DFT results

* amorphous InGaZnO4 (cooled at 3 K/ps), Ga atom (neighbours O at 1.81, 1.91 and 1.96 Å; nearest metal Zn at 3.05 Å; 1.8 Å from the defect) with the most spin in its sphere at an O vacancy (charge +1; the missing O was bonded to 2 Ga and 1 Zn; nearest metals Ga at 1.8 Å, Zn at 2.0 Å, Ga at 2.6 Å, Ga at 3.0 Å and Zn at 3.5 Å): HSE06 on r²SCAN geometries (remark: a learned potential made the glass; this form is never the stable one in HSE06) integrated s spin density within the atom's PAW sphere 0.141 electrons, atomic p spin population (PAW sphere) 0.118 electrons, d-orbital spin population in the atom's PAW sphere 0.005 electrons